1. Ba2Ag [I4/mmm, No. 139]: r2SCAN+rVV10 NN Ba–Ag separation 3.48 Å
2. (001)-oriented Y3SbO7 surface [Cmcm, No. 63], outermost layer 2 O, subsurface YSb, from the bulk band edges: r2SCAN ionisation energy 5.94 eV